Simulation summary

NiPdUO6 in P42nm
functional: DFT-HSE06
calculated smallest direct gap: 2.44 eV
calculated band gap with SOC: 2.29 eV

Cs2CaCdI6 in P-3m1
functional: DFT-HSE06
calculated smallest direct gap: 3.23 eV
calculated band gap with SOC: 2.98 eV
calculated min. direct gap (incl. SOC): 3.06 eV

In2 O3 Ti1 in Pnma
functional: DFT-HSE06
calculated smallest direct gap: 1.68 eV
calculated band gap with SOC: 1.60 eV

Bi2 Ca1 S4 in Pnma
functional: DFT-HSE06
calculated smallest direct gap: 2.16 eV
calculated band gap with SOC: 1.43 eV
calculated min. direct gap (incl. SOC): 1.47 eV

Be1 H3 Li1 in P1̄
functional: DFT-HSE06
calculated smallest direct gap: 6.08 eV
calculated band gap with SOC: 6.02 eV

Ga1 Lu1 O6 Zn3 in R3m
functional: DFT-HSE06
calculated smallest direct gap: 3.29 eV
calculated band gap with SOC: 3.28 eV
calculated min. direct gap (incl. SOC): 3.28 eV

lammerite (Cu3(AsO4)2) in P21/c
functional: DFT-r2SCAN
calculated smallest direct gap: 1.37 eV

Cu1 O2 Rb3 in P2₁/c
functional: DFT-HSE06
calculated smallest direct gap: 3.06 eV
calculated band gap with SOC: 3.05 eV

Ba4 O5 Sr1 in I4/m
functional: GW (G0W0@r2SCAN)
calculated smallest direct gap: 4.04 eV
spectral weight of the quasiparticle peak at the VBM: 0.76
Z factor at the conduction band edge: 0.84
calculated band gap with SOC: 4.01 eV
calculated min. direct gap (incl. SOC): 4.01 eV

Cs1 Ga2 H8 Rb1 in R3̄m
functional: DFT-HSE06
calculated smallest direct gap: 5.96 eV
calculated band gap with SOC: 5.65 eV

Al1 N1 O2 Zn2 in Cmc2₁
functional: DFT-HSE06
calculated smallest direct gap: 3.31 eV
calculated band gap with SOC: 3.30 eV

Ca2 N3 Nb1 in C2/c
functional: DFT-r2SCAN
calculated smallest direct gap: 1.42 eV